DFT results

Calculations on a 3-atom Re cluster on a free monolayer of MoS2, with one top S in 16 missing (lowest form found, unreacted with the surface) with r²SCAN+rVV10 (remark: this method missed its lab check; rests on an intact structure that is metastable against reacting with the surface; the flat form isn't level) yield a formation energy per atom with respect to bulk metal of 3.25 eV and an Eb = (E_slab + n E_atom − E_cluster/slab)/n of 4.71 eV.

Calculations on water attack on the Si-O bond of Si(OH)3-OH, assisted by H2SO4, in aqueous solution (3 more waters included explicitly, 1 mol dm⁻³ etchant with its components already associated, proceeds associatively) with PBE0-D3(BJ)/SMD//B3LYP-D4 (remark: this method missed its lab check; in ωB97M-V/SMD it lies below a neighboring minimum, so is no barrier from that side) yield a Gibbs free energy difference ΔG at 25 °C of transition state 1 (Si-O formation accompanied by H transfer) with respect to the sum of the isolated reactants of 55.3 kJ mol⁻¹ and a Gibbs free energy change from the isolated reactants to the second transition state (hydrogen transfer) at 25 °C of 54.2 kJ mol⁻¹.

Calculations on a Zn atom (bonded to 5 O and Sn of the surface) of the adsorbed product of the step O-H* + O-ZnEt* → (O)2Zn* + C2H6 (earlier: ZnEt2 binds at O-H and loses Et as C2H6) on hydroxylated rutile SnO2(110), with 4.7 terminal OH and 4.7 bridging OH per nm² (coverage 0.78 per nm²) with r²SCAN+rVV10 (remark: the product may have lower forms) yield a smallest r(Zn–O) to a substrate atom of 2.02 Å, a longest Zn–O bond length to the surface of 2.17 Å, a length of the Zn-Sn bond to the substrate of 2.73 Å and a height h above the top non-H atom of the adsorbate-free slab of 0.0 Å.

With r2SCAN, we obtain for rs-AlN doped with 2.08 cation% Ca and 2.08 anion% O (unstressed, disorder represented by a single Al47CaN47O quasirandom cell) (remark: the same calculation in r2SCAN+rVV10 missed its lab check) an energy difference from the wurtzite phase, E − E_wurtzite of 352.2 meV per formula unit.

Calculations on a W atom (in C5O5W; bonded to 5 C, and to 3 Al of the surface) of the adsorbed product of the step W(CO)6 → W(CO)5* + CO* on bare Al(111) (coverage 0.91 per nm²) with r²SCAN ΔSCF on r²SCAN+rVV10 geometries (remark: its lab check passed, but had no case like this; its calibration, in a metal, may not carry over; the product may have lower forms; less sure for a transition metal in a compound) yield an EB(W 4f7/2) (EF = 0, calibrated to one experimental line) of 31.73 eV.

With r2SCAN, we obtain for a free-standing 2.95 nm thick (001) film of NbAs in I41md (20 atomic layers, unlike faces with the top one Nb-terminated, with 8.3 F atoms/nm² adsorbed in an ordered layer on the top face) a relaxed d_1,2 (top layer = 1) of 1.009 Å, a relaxed d_2,3 (top layer = 1) of 1.952 Å and a relaxed d_3,4 (top layer = 1) of 0.982 Å.

With LAK on r²SCAN geometries, we obtain for an O atom (bonded to 4 Zn; 3.35 Å from the defect) at an O vacancy with one H 2.3 Å away (charge -1; as H on metal; the missing O was bonded to 1 In and 4 Zn; the metals nearest to the vacant site are Zn at 1.5 Å, Zn at 1.7 Å, Zn at 2.0 Å, Zn at 2.4 Å and In at 2.4 Å) in amorphous In-Zn mixed oxide with a molar In-to-Zn ratio of 1:5 (remark: such values missed their lab check; a learned potential made the glass; it may ionize in a larger cell; metals trap two of the electrons, and in HSE06 such forms are almost never as stable as charge +1) a ¹⁷O C_Q of -2.87 MHz.

Calculations on the reaction CH3CH(CH3)OH* → CH3CH(CH3)O* + H* on Ir(111) precovered with 7.8 CO per nm² (1.03 nm² cell) with harmonic transition-state theory on rev-vdW-DF2 (remark: this method missed its lab check on clean surfaces' barriers; the layer rearranges into a higher form than its reference, and a lower one may exist; any barrier to entering the layer is left out; may be too fast, as any rise to the separated fragments isn't counted) yield a base-10 logarithm of the reaction probability per incident gas molecule at 300 °C, if not blocked by the layer of -6.5.

With RPBE on r²SCAN geometries, we obtain for solute Cd atoms in IrSi (iridium monosilicide) in Pnma (element-rich limits at μi = μi(pure element) or where a vacancy formation energy reaches zero, other compounds neglected) (remark: not checked against measurements) an Ir-rich equilibrium activation enthalpy of interstitial diffusion, with its most stable site as the zero of energy of 3.50 eV and a Si-rich equilibrium activation enthalpy of interstitial diffusion, with its most stable site as the zero of energy of 4.49 eV.

Calculations on one He atom in amorphous Na2Si2O5 (at one cell's lowest site, centred 2.51 Å from the nearest atom of the undisturbed glass, closest contact He to Na 2.54 Å) with PBE0-D3(BJ) on r²SCAN+rVV10 geometries (remark: not checked against measurements; a learned potential made the glass) yield a dissolution energy (referenced to the free gas, negative if favorable) of -0.02 eV.

With RPBE//rev-vdW-DF2, we obtain for the reaction SiHCH3* → CH3* + SiH* on Si-terminated HfSi(210) (axes b < c < a) (remark: not checked against measurements) a reaction energy with each species adsorbed separately of 1.13 eV.

Calculations on an extra oxygen atom in an interstitial position near the boundary between Al2O3 (amorphous) and In2O3(001) (bixbyite) (0.0 Å into the amorphous Al2O3 from interface 2, bonded to 2 Al + 1 O at charge +2, bonded to 4 In at charge -2) with HSE06 (remark: one site in one model) yield an integrated spin density in charge state 0 of 0.00 μB, a closest-neighbor bond length of the O atom, to another O, charge state 0 of 1.436 Å and a net atomic charge on the O atom from IAO population analysis, charge state 0 of -0.43 e.